Computed values

| formula | case | functional | remark | ¹⁷O NMR quadrupolar coupling parameter C_Q [MHz] |
|---|---|---|---|---|
| non-crystalline InGaZnO$_4$ | O atom (bonded to 3 Ga; 3.94 Å from the defect) at an O vacancy (charge 0; the missing O was bonded to 2 Ga and 1 Zn; nearest metals Ga at 1.1 Å, Zn at 2.1 Å, Ga at 2.8 Å, Ga at 3.0 Å and Ga at 3.2 Å) | HSE06 on r2SCAN geometries | such values missed their lab check; a learned potential made the glass | 6.48 |